DFT results

We ran DFT (PBE) on ZnFeNiO4 [#74] (-0.5% biaxial strain in the (100) plane) and found that its net magnetic moment μ is 0.0 μB per atom. We ran rev-vdW-DF2 on pyrochroite MnH2O2 [P-3m1] (remark: not the ground state) and found that its net magnetic moment μ is 1.0 μB per atom. We ran rev-vdW-DF2 on ordered W0.25Mo0.75Se2 [#25] (-1.2% biaxial strain in the (010) plane) and found that its longest Mo–X distance (X = first-shell neighbor) is 2.534 Å and its out-of-plane strain normal to (010) is 0.574 %. We ran DFT (PBE) on Ga4NP3 [P-4m2] and found that its computed min. direct gap is 0.505 eV. We ran SevenNet-0 (machine-learned potential) on a 2D sheet of BSb (+2% biaxial strain in its plane) (remark: without LO-TO splitting) and found that its highest optical phonon frequency at Γ is 428 cm^-1. We ran DFT (PBE) on YInN2 [Imm2] and found that its crystal density is 6.871 g cm⁻³, its mean nearest-neighbor separation is 2.355 Å, its lattice parameter a is 4.848 Å, its b-axis lattice constant is 4.850 Å and its unit cell dimension c is 19.05 Å. When ordered Sc0.75Al0.25N [#139] is calculated with DFT (PBE), the lattice parameter a is 4.448 Å, the unit cell dimension c is 8.766 Å, the crystal density is 4.172 g cm⁻³ and the mean nearest-neighbor separation is 2.161 Å. We ran DFT (PBE) on W3TeO12 [#47] and found that its formation energy per atom is -1.8 eV/atom. We ran MACE-MPA-0 (machine-learned potential) on Li2CaSiO4 [#152] and found that its lowest q = 0 optical phonon frequency ν_opt (minus sign if imaginary) is 97.83 cm^-1. When ordered Mg0.25Zn0.75Te [#25] is calculated with PBE+D3(BJ), the V/N is 30 Å³ per atom. We ran AM05 on CaTl2Sn [#123] and found that its V/N is 27 Å³ per atom. We ran DFT (LDA) on ordered Sn0.5Ge0.5 [#194] (remark: doubtful: it relaxed to a cell whose proportions differ from the given one's by over 8%) and found that its formation energy per atom is 0.1 eV/atom. We ran DFT (PBEsol) on Ga6PN5 [#157] and found that its V/N is 13 Å³ per atom. We ran DFT (PBEsol) on Mn3Sn [#194] (no spin) and found that its lattice parameter a is 5.385 Å, its unit cell dimension c is 4.104 Å, its crystal density is 9.138 g cm⁻³ and its mean nearest-neighbor separation is 2.456 Å. When orthorhombic NiGe [#62] is calculated with DFT (r2SCAN), the D(E) averaged from about 0.2 eV below to about 0.2 eV above EF is 0.304 states/eV per atom. When a 2D sheet of ordered In0.5Ga0.5S is calculated with DFT (PBE) (remark: doubtful), the hole effective mass (harmonic mean over directions) is 3.374 m0.